First-principles data

We ran B2GP-PLYP-D3(BJ)//ωB97X-D3(BJ) on the gas-phase dissociative ionization e⁻ + PhNMe2 → C8H10N (SMILES [CH2]N(C)c1ccccc1) + H⁺ + 2 e⁻ (parent molecule: N,N-dimethylaniline) (remark: this method's mean absolute error is over its lab check's limit) and found that its thermochemical threshold at 0 K is 17.33 eV.

We ran ωB97M-V//ωB97X-D3(BJ) on the gas-phase dissociative electron attachment e⁻ + Ta(NEt)I3 → Ta(NEt)I2⁻ + I (remark: not checked against measurements; a ground state's spin is unsure) and found that its thermochemical threshold at 0 K is 1.71 eV.

We ran ωB97M-V//ωB97X-D3(BJ) on the dipolar dissociation (DD) channel e⁻ + SnF3I → F⁻ + [SnF2I]⁺ + e⁻ (gas phase) (remark: not checked against measurements) and found that its thermochemical threshold at 0 K is 10.14 eV.

We ran r2SCAN-D4//ωB97X-D3(BJ) on the gas-phase dissociative ionization e⁻ + Ni(EtCp)(OH) → Ni(OH) + EtCp⁺ + 2 e⁻ (remark: not checked against measurements; a ground state's spin is unsure) and found that its thermochemical threshold at 0 K is 11.39 eV.

When the electron-attachment-induced fragmentation of vapor-phase TiCl2I into TiClI⁻ and neutral Cl is calculated with CCSD(T)//ωB97X-D3(BJ) (remark: not checked against measurements; a ground state's spin is unsure), the thermochemical threshold at 0 K is 3.16 eV.

When the gas-phase DEA pathway of BBr3(CO) with BBr3⁻ as the ionic fragment and CO as the neutral fragment is calculated with ωB97M-V//ωB97X-D3(BJ) (remark: not checked against measurements), the thermochemical threshold at 0 K is -0.79 eV.

We ran ωB97M-V//ωB97X-D3(BJ) on the NO⁻ + W(CO)2 fragmentation channel in DEA to gaseous W(CO)2(NO) (remark: not checked against measurements; unsure, as CCSD(T) disagrees) and found that its thermochemical threshold at 0 K is 2.84 eV.

When the dissociative (e,2e) reaction of gas-phase HCS leading to neutral CH and the S⁺ ion is calculated with B2GP-PLYP-D3(BJ)//ωB97X-D3(BJ) (remark: not checked against measurements), the thermochemical threshold at 0 K is 16.24 eV.